First-principles data

crystal  symmetry  system  method  remark  quadrupole coupling eQVzz/h of ¹¹⁵In [MHz]  net spin on the atom (in its Voronoi cell) [electrons]
bixbyite In₂O₃  Ia3̄, no. 206  vacancy–F defect pair (V_{In}–F_{O}), charge -1, spin 1/2, on the In site with 6 O at a mean 2.19 Å, about C1 symmetry, nucleus: In with 6 O at 2.08 to 2.22 Å, 2.17 Å from the atom with the most spin  DD-PBE0 on HSE06 geometries  this charge is never the stable one  -177  -0.008
InGaZnO₄  P2/m, no. 10  F–Si defect pair (Fᵢ–Si_{Ga}), Ga and Zn ordered in rows, charge +1, spin 1/2, about C1 symmetry, nucleus: In with 6 O at 2.15 to 2.25 Å, 4.93 Å from the atom with the most spin  r²SCAN on HSE06 geometries  a lower, rearranged state exists  185  -0.001